Computed values

Q: What does r2SCAN+rVV10 give for GaTaW11Se6S18 (P63/mcm)?
A: The density is 7.43 g/cm^3, the energy relative to competing phases is 37 meV/atom and the E_coh is 5.56 eV per atom.

Q: What does r2SCAN give for HfLi2MgN4Zr (P3m1)?
A: The density is 5.98 g/cm^3, the energy relative to competing phases is 87 meV/atom and the E_coh is 5.40 eV per atom.

Task: estimate the r2SCAN+U+rVV10 result for PbFe7(SO4)8(OH)7·H2O (P1).
Answer: density 3.61 g/cm^3 and energy relative to competing phases 21 meV/atom

Task: estimate the r2SCAN result for Na2HfO3 (C2/m).
Answer: density 6.17 g/cm^3, energy relative to competing phases -100 meV/atom and E_coh 5.69 eV per atom

Q: What does HSE06+D3 give for Mo17PtS36 (Amm2)?
A: The density is 5.48 g/cm^3 and the energy relative to competing phases is 79 meV/atom.

Task: estimate the r2SCAN result for ReC12As3N12F32 (P1).
Answer: density 2.67 g/cm^3, energy relative to competing phases 107 meV/atom and E_coh 4.55 eV per atom

Task: estimate the r2SCAN+rVV10 result for MgNaSb (P4/nmm).
Answer: density 3.46 g/cm^3, energy relative to competing phases -121 meV/atom and E_coh 2.56 eV per atom

Task: estimate the r2SCAN result for AgCu2TaTe4 (P-42m).
Answer: density 6.73 g/cm^3, energy relative to competing phases -5 meV/atom and E_coh 3.78 eV per atom

Q: What does r2SCAN give for S20Ti19 (Cm)?
A: The density is 4.33 g/cm^3, the energy relative to competing phases is 30 meV/atom, the E_coh is 5.42 eV per atom and the Fermi-level density of states is 0.22 per eV per atom.

Q: What does r2SCAN give for BaO4Tm2 (P-6)?
A: The density is 8.55 g/cm^3 and the energy relative to competing phases is 48 meV/atom.

Task: estimate the r2SCAN result for Cu3NiTi3W2 (Cmcm).
Answer: density 10.08 g/cm^3, energy relative to competing phases -1 meV/atom, E_coh 5.33 eV per atom and Fermi-level density of states 0.49 per eV per atom

Task: estimate the r2SCAN+rVV10 result for Pd43Se6 (Cmm2).
Answer: density 10.50 g/cm^3, energy relative to competing phases 37 meV/atom, E_coh 4.30 eV per atom and Fermi-level density of states 1.04 per eV per atom

Q: What does r2SCAN give for C2GaHf3 (P63/mmc)?
A: The density is 11.63 g/cm^3, the energy relative to competing phases is 8 meV/atom, the E_coh is 7.14 eV per atom and the Fermi-level density of states is 0.20 per eV per atom.

Q: What does r2SCAN+rVV10 give for Ca2MgS5Sn2 (R-3m)?
A: The density is 3.70 g/cm^3, the energy relative to competing phases is 93 meV/atom and the E_coh is 4.31 eV per atom.

Task: estimate the r2SCAN+rVV10 result for Al2MgS2Te2 (P-3m1).
Answer: density 3.62 g/cm^3, energy relative to competing phases 9 meV/atom and E_coh 3.97 eV per atom

Task: estimate the r2SCAN result for BeO6Sc2Si (P21/c).
Answer: density 4.32 g/cm^3, energy relative to competing phases 202 meV/atom and E_coh 6.61 eV per atom

Q: What does r2SCAN+D4 give for As2Cl2La3 (R-3m)?
A: The density is 5.03 g/cm^3, the energy relative to competing phases is 1 meV/atom and the Fermi-level density of states is 0.22 per eV per atom.

Task: estimate the rev-vdW-DF2 result for GeAs2Te4 (P63mc).
Answer: density 6.15 g/cm^3, energy relative to competing phases 4 meV/atom and Fermi-level density of states 0.02 per eV per atom
As measured, GeAs2Te4 (trigonal, R-3m) has a density of 6.26 g/cm³ (X-ray density).

Task: estimate the r2SCAN result for B2Hf2O7 (Pnma).
Answer: density 7.64 g/cm^3, energy relative to competing phases 11 meV/atom and E_coh 7.33 eV per atom

Task: estimate the r2SCAN result for Ca4SnSiO4 (Pmn21).
Answer: density 3.35 g/cm^3, energy relative to competing phases 129 meV/atom and E_coh 5.24 eV per atom

Q: What does r2SCAN+rVV10 give for Cd10F4O4P2S9 (I-4)?
A: The density is 4.44 g/cm^3, the energy relative to competing phases is 38 meV/atom and the E_coh is 3.57 eV per atom.

Q: What does r2SCAN+rVV10 give for Al3CsGeIr4 (P4/nmm)?
A: The density is 10.95 g/cm^3 and the Fermi-level density of states is 0.209 per eV per atom.

Task: estimate the PBEsol result for titanium monoaluminide (C2/m).
Answer: density 3.93 g/cm^3 and Fermi-level density of states 0.86 per eV per atom
As measured, TiAl (γ, tetragonal, P4/mmm) has a density of 3.84 g/cm³.

Task: estimate the r2SCAN result for BiLi4O6Tl (C2).
Answer: density 6.94 g/cm^3, energy relative to competing phases 10 meV/atom and E_coh 3.84 eV per atom

Q: What does r2SCAN give for ThPa3V5Si3O28 (P1)?
A: The density is 3.78 g/cm^3, the energy relative to competing phases is 32 meV/atom and the E_coh is 6.63 eV per atom.

Task: estimate the r2SCAN result for AlO6PaPb2 (R3).
Answer: density 9.36 g/cm^3, energy relative to competing phases 98 meV/atom and E_coh 5.86 eV per atom

Task: estimate the r2SCAN result for Sc4Ru3Ga (Im-3m).
Answer: density 6.83 g/cm^3, energy relative to competing phases 44 meV/atom, E_coh 5.35 eV per atom and Fermi-level density of states 0.56 per eV per atom

Q: What does r2SCAN+D4 give for Cl4I2N3Nb4Ti2 (C2/m)?
A: The density is 5.40 g/cm^3 and the Fermi-level density of states is 0.284 per eV per atom.

Q: What does rev-vdW-DF2 give for BrCdI (Pmmn)?
A: The density is 4.80 g/cm^3 and the energy relative to competing phases is 41 meV/atom.

Q: What does r2SCAN+rVV10 give for K2SrTh4Mg6P6N4S (I4/mmm)?
A: The density is 4.88 g/cm^3, the energy relative to competing phases is 48 meV/atom and the E_coh is 4.85 eV per atom.

Q: What does r2SCAN give for CaGe2Th2 (P4/mbm)?
A: The density is 8.01 g/cm^3, the E_coh is 5.07 eV per atom and the Fermi-level density of states is 0.39 per eV per atom.

Q: What does r2SCAN+rVV10 give for S6ScY3 (P21/m)?
A: The density is 4.08 g/cm^3, the energy relative to competing phases is 26 meV/atom and the E_coh is 5.93 eV per atom.